lone P ad-atom on Cu(100)
functional: GGA-PBEsol
remark: the same calculation in r2SCAN+rVV10 missed its lab check on barriers
ΔE_hop, easy direction: 1.178 eV

Si(100)-(2×1), with one F on each dimer atom, etch step (*Si)2(*SiF)Si• + FNO(g) → (*Si)2(*SiF)SiF + NO(g) (the dangling bond taking F from FNO), 1.18 nm² cell
functional: r²SCAN+rVV10
remark: its k-points omit Γ, so the gap may be too wide
highest occupied level of the slab relative to the vacuum level before reaction: -6.46 eV
slab LUMO energy vs. vacuum before the reaction step: -5.38 eV

a-In–Ga–Zn–O with cation ratio In:Ga:Zn = 2:2:1, O atom (bonded to 2 In and 1 Ga; 3.39 Å from the defect) at interstitial H (charge -1; as a hydroxyl; nearest metals Zn at 2.4 Å, Ga at 2.5 Å, In at 2.5 Å, In at 3.0 Å and Ga at 3.2 Å)
functional: LAK on r²SCAN geometries
remark: such values missed their lab check; a learned potential made the glass; it may ionize in a larger cell; metals trap two of the electrons, and in HSE06 such forms are almost never as stable as charge +1
C_Q(¹⁷O): 4.97 MHz

single Ir adatom at a square-microfacet (A-type) step on the Ru(0001) surface
functional: transition-state theory on PBEsol
remark: the same calculation in r2SCAN+rVV10 missed its lab check on barriers
jump rate per path over the step edge to the lower terrace at 25 °C: 8.4e-05 s⁻¹
jump rate per path over the step edge to the lower terrace at 100 °C: 0.17 s⁻¹
jump rate per path over the step edge to the lower terrace at 250 °C: 1000 s⁻¹
jump rate per path over the step edge to the lower terrace at 400 °C: 130000 s⁻¹

PF3* dissociation to PF2* + F* at the (111) surface of iridium
functional: r²SCAN+rVV10//rev-vdW-DF2
remark: the same calculation in rev-vdW-DF2 missed its lab check
activation energy from the adsorbed reactant: 1.43 eV
E_TS − E(gas-phase reactant): -1.07 eV

gas-phase reaction (SiF3)2O⁺ → SiF3OSiF2⁺ (rearranged) + F, parent molecule: hexafluorodisiloxane
functional: ωB97M-V//ωB97X-D3(BJ)
remark: not checked against measurements
E_diss at 0 K: 2.09 eV

m-hafnia, Mn substitutional on Hf, charge 0, spin 3/2, about C1 symmetry, nucleus: O with 1 Mn at 1.84 Å and 2 Hf at 2.09 to 2.15 Å, 1.84 Å from the atom with the most spin
functional: HSE
isotropic hyperfine interaction with the oxygen-17 nucleus: 1.28 MHz
anisotropic part b of the ¹⁷O hyperfine interaction (A∥ = a_iso + 2b): 5.12 MHz
¹⁷O C_Q: -5.13 MHz
EFG asymmetry (V_xx − V_yy)/V_zz: 0.32
Voronoi spin population of the atom: 0.009 electrons
PAW-sphere s spin population of the atom: -0.001 electrons

monoclinic HfO2, space group P21/c, doped with gallium (18.8% of cation sites) and containing 4.69% compensating oxygen vacancies, σ = 0, single SQS configuration, Hf26Ga6O61
functional: HSE
remark: not checked against measurements
⟨ε_∞⟩: 4.10

3C-silicon carbide in F-43m, In substitutional on Si, defects of charge -1, ignoring scattering from mobile carriers
functional: HSE06 (partly with r²SCAN force constants) + T-matrix and Boltzmann transport
remark: the same calculation in r2SCAN missed its lab check on dopants that give free carriers; the defect's scattering is probably a little low; may not be converged in the phonon mesh; rough, as it's largely extrapolated to long waves; from a small supercell, whose images affect the defect strongly
phonon thermal conductivity at 300 K and a defect density of 1 × 10²¹ cm⁻³: 71.8 W/mK

the reaction Al(CH3)2Cl2* + Ti(CH3)Cl2* → Ti(CH3)2Cl2* + Al(CH3)Cl2* on Al-terminated Al3Ti(110)
functional: RPBE//rev-vdW-DF2
remark: this method puts whole depositions too far uphill
Δ_rE for separately adsorbed species: -0.24 eV

C2H4 adsorbed on Mo(111)
functional: optB88-vdW//rev-vdW-DF2
remark: the same calculation in rev-vdW-DF2 missed its lab check on binding energies
adsorption free energy in the harmonic approximation at 200 °C and 10 Pa: -0.31 eV
adsorption free energy in the harmonic approximation at 300 °C and 10 Pa: -0.06 eV
adsorption free energy in the harmonic approximation at 400 °C and 10 Pa: 0.18 eV

Rh(111)
functional: GGA-PBEsol
WF: 5.29 eV

a bilayer of α-In2Se3-type Ga2Se3 (fourfold side down) on α-In2Se3-type Ga2Se3 (fourfold side up) midway between AcBbA BcCaB and AcBbA CaAbC stacking, sites lettered from the bottom, anions in capitals
functional: optB86b-vdW
remark: not checked against measurements; sensitive to the choice of valence shells
energy difference from the AcBbA BcCaB-stacked bilayer: 15.90 meV per unit cell
vertical separation between the closest atomic planes of neighboring layers: 3.331 Å

H interstitial in an amorphous In-Ga mixed oxide (In:Ga = 3:1 by moles of metal), averaged across sites
functional: r²SCAN
remark: a learned potential made the glass; not checked against measurements; leaves out levels buried in the valence band, so may be too shallow; some of its traps are shallow in r2SCAN, and may ionise in a larger cell
filled Kohn-Sham defect level relative to the conduction band minimum (charge -1, as a hydroxyl beside two trapped electrons): -0.17 eV

a-In–Ga–Zn–O with cation ratio In:Ga:Zn = 5:1:3, O atom (bonded to 1 In, 1 Ga and 1 Zn; to 2 In, 1 Ga and 1 Zn without the defect; 3.15 Å from the defect) at an O vacancy holding one H (charge -1; as H on metal; the missing O was bonded to 3 In and 1 Zn; nearest metals In at 1.7 Å, Zn at 2.1 Å, In at 2.5 Å, In at 2.6 Å and In at 3.4 Å)
functional: r²SCAN
remark: such values missed their lab check; a learned potential made the glass; it may ionize in a larger cell; metals trap two of the electrons, and in HSE06 such forms are almost never as stable as charge +1
C_Q(¹⁷O): 5.90 MHz
electric-field-gradient (EFG) asymmetry η: 0.35

rutile-phase TiO2 containing 4 Al in place of Ti and 2 vacant O sites per 8 formula units, minimum-energy configuration among those examined, at zero applied stress
functional: r²SCAN+rVV10
remark: not checked against measurements; the rutile cell is probably only metastable
energy relative to 0.5 rutile TiO2 + 0.25 corundum Al2O3: 417.0 meV per formula unit